{"compound": "BaIr2Ge2", "space_group": "I4/mmm, tetragonal", "method": "r²SCAN+rVV10", "formation energy [eV/atom]": -0.69}